Calculated properties

Ba4LaO12Zr3 (Im-3m)
functional: r2SCAN meta-GGA
site moments (La): 0.06 μB

Fe2GaLa (Pmma)
functional: r2SCAN meta-GGA
site moments (La): -0.19 μB
site moments (Ga): -0.09 μB

Ge2LaMnNb (I-4m2)
functional: r2SCAN meta-GGA
site moments (La): -0.11 μB
site moments (Nb): -0.44 μB
site moments (Mn): 3.66 μB

CrMoVW (F-43m)
functional: r2SCAN meta-GGA
site moments (V): -0.85 μB
site moments (W): -0.29 μB
site moments (Mo): 0.31 μB
site moments (Cr): 1.37 μB

C3N6Na5 (Im-3m)
functional: r2SCAN meta-GGA
site moments (N): 0.08 μB

MnPu2Se6Tl3 (C2/m)
functional: r2SCAN+rVV10
site moments (Mn): 4.39 μB
site moments (Pu): 4.58 μB

LaAg (Cmcm)
functional: r2SCAN meta-GGA
site moments (La): 0.06 μB

Co5MnSe8 (F-43m)
functional: r2SCAN meta-GGA
site moments (Mn): 3.94 μB

NScZr (P3m1)
functional: r2SCAN meta-GGA
site moments (Sc): 0.11 μB
site moments (Zr): -0.03 μB

KCe(CO3)2 (C2/c)
functional: r2SCAN+U
site moments (Ce): 0.95 μB

CuK2S8U3 (R3m)
functional: r2SCAN+rVV10
site moments (Cu): -0.06 μB

CaF6MnSr (P312)
functional: r2SCAN+U
site moments (Mn): 4.29 μB

ordered Ti3In0.75Al0.25 (P4/mmm)
functional: r2SCAN meta-GGA
site moments (Al): -0.05 μB

Pu4Cl5F4 (I4/m)
functional: r2SCAN+U
site moments (Pu): 5.01 μB

Cl6CsNaNb (P-31c)
functional: r2SCAN+rVV10
site moments (Nb): 0.64 μB

LaMnRuGe2 (I-4m2)
functional: r2SCAN meta-GGA
site moments (La): -0.09 μB
site moments (Mn): 3.37 μB
site moments (Ru): -0.22 μB
site moments (Ge): -0.07 μB

LaNi9Y2 (R-3m)
functional: r2SCAN meta-GGA
site moments (La): -0.05 μB
site moments (Y): -0.05 μB

C16H8MnN10O4 (P2_1/c)
functional: r2SCAN+rVV10
site moments (Mn): 4.20 μB

La4SbSn2 (I-42d)
functional: r2SCAN meta-GGA
site moments (La): 0.08 μB

AlFeHf (Imma)
functional: r2SCAN meta-GGA
site moments (Hf): -0.42 μB
site moments (Fe): 2.31 μB
site moments (Al): -0.04 μB

CuMn2NiSb2 (R3m)
functional: r2SCAN meta-GGA
site moments (Ni): 0.35 μB
site moments (Cu): 0.09 μB

CrO6PbPu (P-31c)
functional: r2SCAN meta-GGA
site moments (Cr): 2.15 μB
site moments (Pu): 1.68 μB
site moments (O): -0.10 μB

Co2CuNi (P4mm)
functional: r2SCAN meta-GGA
site moments (Ni): 0.65 μB

LaLi2O2PuSe2 (P4mm)
functional: r2SCAN meta-GGA
site moments (Pu): 4.37 μB

Ba2CmF8 (C2/m)
functional: r2SCAN meta-GGA
site moments (Cm): 5.57 μB

L21 MnPbRh2
functional: r2SCAN meta-GGA
site moments (Rh): 0.49 μB
site moments (Mn): 4.08 μB

BaAgHgF6 (P1)
functional: r2SCAN meta-GGA
site moments (Ag): 0.56 μB

TlBaFe2Cl8 (C2/m)
functional: r2SCAN+U+rVV10
site moments (Fe): 3.71 μB

Ni9Pt2Sb (P4/mmm)
functional: r2SCAN meta-GGA
site moments (Pt): 0.29 μB

Li6Ce4F19 (I23)
functional: r2SCAN+U
site moments (Ce): 0.72 μB

CsF6KRh (P312)
functional: r2SCAN meta-GGA
site moments (Rh): 0.59 μB
site moments (F): 0.04 μB

Fr5AmO6 (C2/m)
functional: r2SCAN meta-GGA
site moments (Am): 2.49 μB